First-principles data

Cs₂NaRhF₆ (Fm3̄m) by r²SCAN+rVV10 → calculated band gap 2.54 eV
YPtGa (Pnma) by DFT (r2SCAN) → bulk modulus 122 GPa
tetragonal zirconium oxysulfide (P4/nmm) by r²SCAN+rVV10 → formation energy -2.84 eV/atom
CuAl2-type Ta₂Ni (100), spin-paired calculation by DFT (r2SCAN) → work function 3.67 eV